formula	case	theory	remark	specific resistance added to the clean boundary's [fΩ m²]	specific resistance [fΩ m²]	mean electron reflection probability (incident from the (5 -14 3) grain) [%]	mean electron reflection probability (incident from the (-5 -13 6) grain) [%]	Landauer conductance per area [×10¹⁵ S/m²]
interstitial C impurity in the Σ23 (5 $\bar{1}$4 3)/($\bar{5}$ $\bar{1}$3 6) asymmetric boundary of bcc Mo, misorientation angle 40.5°	stability rank 78 (of 82 sites, from the most stable down) by ML interatomic potential, 0.66 solute atoms per nm² of area	r2SCAN + Landauer transport	this method missed its lab check on pure metals' clean boundaries	0.096	1.02	55.8	55.2	0.5420